{"formula": "CaNi6P4", "sg": "P-6m2, No. 187", "xc": "r²SCAN", "CIELAB lightness L*": 72, "a* coordinate in CIELAB color space": 4, "b* value": 1, "C*_ab": 5}
{"formula": "K2CuTe2", "sg": "C2/m", "xc": "r²SCAN+rVV10", "CIELAB lightness L*": 36, "a* coordinate in CIELAB color space": 26, "b* value": -10, "C*_ab": 28}
{"formula": "Ge7Ru2Y3", "sg": "Cmmm, No. 65", "xc": "r²SCAN", "CIELAB lightness L*": 77, "a* coordinate in CIELAB color space": 0.00, "b* value": 0.00, "C*_ab": 0.00}
{"formula": "Y3RuPd2", "sg": "P4/mmm", "xc": "r²SCAN", "CIELAB lightness L*": 77, "a* coordinate in CIELAB color space": 2, "b* value": 10, "C*_ab": 10}
{"formula": "La2Zn5Pb", "sg": "Cmcm", "xc": "r²SCAN", "CIELAB lightness L*": 79, "a* coordinate in CIELAB color space": 0.00, "b* value": 0.00, "C*_ab": 0.00}
{"formula": "La2SbO", "sg": "P4/nmm", "xc": "r²SCAN+rVV10", "CIELAB lightness L*": 62, "a* coordinate in CIELAB color space": -5, "b* value": -6, "C*_ab": 8}
{"formula": "SeTeY", "sg": "Immm, No. 71", "xc": "r²SCAN+rVV10", "CIELAB lightness L*": 67, "a* coordinate in CIELAB color space": 3, "b* value": 18, "C*_ab": 18}
{"formula": "Y3Mg3PdAu2", "sg": "P-62m", "xc": "r²SCAN", "CIELAB lightness L*": 84, "a* coordinate in CIELAB color space": -8, "b* value": 11, "C*_ab": 14}